Formula, Symmetry, Functional, Reflectance dip wavelength [nm], dip reflectance [%]
Ti₂CoB₂, Cmmm, r²SCAN, 660, 47
SrAu₆Ge₂, P4/mmm, r²SCAN, 580, 58
CaLa₆Se₈, Fm3̄m, r2SCAN+rVV10, 680, 9
ScIrB₄, Pbam, r²SCAN, 520, 40
La2Pd2SbP, P-6m2, r²SCAN, 460, 38
Mg₃Ni₄Al, P4/mmm, r²SCAN, 390, 38
BaScSe2, R-3m, r2SCAN+rVV10, 630, 6
Y₂AgAu, P4/mmm, r²SCAN, 430, 26
Sc2TeSe, P63/mmc, r²SCAN, 450, 20
NaPt₃O₄, Pm3̄n, r²SCAN, 440, 25
Ba2Mg3Ag2, C2/m, r²SCAN, 560, 64
Ba3Zn2In2Sn4, P-3m1, r²SCAN, 430, 47
CaNbN₂, R3̄m, r²SCAN, 670, 18
LiYPd2P2, P-3m1, r²SCAN, 550, 25
BaPtCu, P6̄m2, r²SCAN, 690, 38
Zr₃AuN, Pm3̄m, r²SCAN, 460, 53